DFT-PBEsol gives the band of the Al-O stretch of O bonded to Al and two Zn (one mode per cell) at the reacting site after the step O-AlCl2* + H2O → O-AlCl(OH)* + HCl (earlier: AlCl3 monomer binds at O-H and loses Cl as HCl) on amorphous InGaZnO4 with 6.9 OH per nm² (1.2 nm² cell) (remark: such values missed their lab check in r2SCAN+rVV10; one small patch, and a learned potential made the glass; the product may have lower forms) a harmonic frequency ω of 793 cm⁻¹. r2SCAN+rVV10 predicts that the band of the O-H stretch of hydrogen-bonded OH bonded to Si (the higher in wavenumber of 2 such; 2 modes per cell) at the reacting site before the step O-H* + (O)2Hf(C5H5)(NMe2)* → (O)3Hf(C5H5)* + HNMe2 (earlier: HfCp(NMe2)3 binds at O-H and loses NMe2 as HNMe2, then the grafted group loses NMe2 as HNMe2 to another O-H) on OH-terminated amorphous SiO$_2$ (4.1 OH nm⁻²) (simulation cell of 1.5 nm²) (remark: such values missed their lab check in r2SCAN+rVV10; one small patch, and a learned potential made the glass) has an intensity-weighted mean harmonic frequency of 3612 cm⁻¹ and a harmonic wavenumber after deuteration (H → D) of 2632 cm⁻¹. DFT-PBEsol gives the band of the O-H stretch of hydrogen-bonded OH bonded to two Hf (the higher in wavenumber of 2 such; one mode per cell) at the reacting site after the step O-H* + O-HfCl3* → (O)2HfCl2* + HCl (earlier: HfCl4 binds at O-H and loses Cl as HCl) on OH-terminated amorphous HfO$_2$ (6.7 OH nm⁻²) (simulation cell of 1.2 nm²) (remark: such values missed their lab check in r2SCAN+rVV10; one small patch, and a learned potential made the glass; the product may have lower forms) a harmonic frequency ω of 3441 cm⁻¹. PBEsol at r2SCAN's lattice predicts that O on F's site next to O on F's site in CaF2 in Fm-3m (charge +1, D2h symmetry, local vibrational mode: the highest of 2, mainly a stretch of O-O) has a harmonic frequency ω of 1177 cm⁻¹. HSE06 at r2SCAN's lattice predicts that Sn at the Ga position neighboring B at the Ga position (Sn$_{Ga}$–B$_{Ga}$) in α-gallium nitride (charge +1, C1 symmetry, local vibrational mode: the highest of 7) (remark: may lie within the host's longitudinal optical band) has a harmonic frequency ω of 794 cm⁻¹. HSE06 at r2SCAN's lattice gives a vacancy on the Al sublattice neighboring N at the O position (V$_{Al}$–N$_{O}$) in sapphire (alumina) (charge -3, C1 symmetry, local vibrational mode: the only one) (remark: its lab check passed, but had no case like this; may lie within the host's longitudinal optical band) a harmonic frequency ω of 922 cm⁻¹. r2SCAN+rVV10 predicts that the band of the bend of NH bonded to two Si (mixed with the antisymmetric Si-N stretch of NH bonded to two Si; one mode per cell) at the reacting site after the step N-H* + Hf(OMe)4 → N-Hf(OMe)3* + MeOH on β-Si$_3$N$_4$(0001) with surface densities of 6.0 nm⁻² for NH$_2$ and 6.0 nm⁻² for NH (simulation cell of 1.5 nm²) (remark: such values missed their lab check in r2SCAN+rVV10; the product may have lower forms) has a harmonic frequency ω of 1163 cm⁻¹ and a harmonic wavenumber after deuteration (H → D) of 1002 cm⁻¹. rev-vdW-DF2 gives the band of the Si-H stretch of SiH bonded to Ge and two Si (one mode per cell) at the reacting site after the step Ge2H6(g) → Ge2H5* + H* (at the two atoms of one dimer (bare Si and bare Ge)) on otherwise H-covered Si(001)-2×1 (2.4 nm² cell) (remark: the product may have lower forms) a harmonic frequency ω of 2078 cm⁻¹. PBEsol at r2SCAN's lattice predicts that a vacancy on the As sublattice neighboring B at the Ga position (V$_{As}$–B$_{Ga}$) in zinc-blende gallium arsenide (charge +3, C3v symmetry, local vibrational mode: the 2nd highest of 2) has an ω$_{harm}$ (64-site cell, 1 k-point) of 354 cm⁻¹. HSE06 at r2SCAN's lattice predicts that Mg on In's site next to interstitial H in zinc-blende InP in F-43m (charge 0, C3v symmetry, local vibrational mode: the highest of 8, mainly a stretch of P-H) (remark: the cell may be too small) has an ω$_{harm}$ (64-site cell, 1 k-point) of 2506 cm⁻¹. r2SCAN+rVV10 predicts that the band of the rock of CH3 bonded to N (2 modes per cell) at the reacting site after the step NMe2* → NMe* + CH3* (earlier: NMe2 is adsorbed alone) on adsorbate-free Mo(110) (simulation cell of 1.1 nm²) (remark: such values missed their lab check in r2SCAN+rVV10; the product may have lower forms) has an intensity-weighted mean harmonic frequency of 1103 cm⁻¹ and a harmonic wavenumber after deuteration (H → D) of 865 cm⁻¹. DFT-PBEsol gives the band of the O-H stretch of weakly hydrogen-bonded OH bonded to Mo and Si (2 modes per cell) at the reacting site after the step O-H* + MoO2Cl2 → O-MoO2Cl* + HCl on OH-functionalized 4H-SiC(0001) with one group per top-layer Si atom (simulation cell of 1.0 nm²) (remark: an idealized termination; the product may have lower forms) an intensity-weighted mean harmonic frequency of 3375 cm⁻¹.